Simulation summary

Q: What does HSE06, as a correction to r2SCAN+rVV10 give for the (100) Hg2CdSeS2 surface [Cmc2_1, No. 36]?
A: The ionization energy (HSE06) is 5.50 eV and the HSE06 electron affinity of the most stable surface is 4.67 eV.

Q: What does HSE06, as a correction to r2SCAN+rVV10 give for the (0001) K2PbBe2F8 surface [R-3m, No. 166] (remark: the crystal distorts in a learned potential)?
A: The ionization energy (HSE06) is 6.75 eV and the depth of the HSE06 conduction band minimum below the vacuum level is -0.36 eV.

Task: estimate the HSE06, as a correction to r2SCAN+rVV10 result for the (0001) K2TiTeO6 surface [P-31c, No. 163] (against: water).
Answer: ionization energy (HSE06) 4.54 eV and depth of the HSE06 conduction band minimum below the vacuum level 0.56 eV

Q: What does HSE06, as a correction to r2SCAN+rVV10 give for the (010) pyroxene-type BiGaO3 surface (remark: about 1.9 eV more on a face of like energy)?
A: The ionization energy (HSE06) is 5.33 eV and the HSE06 electron affinity of the most stable surface is 2.20 eV.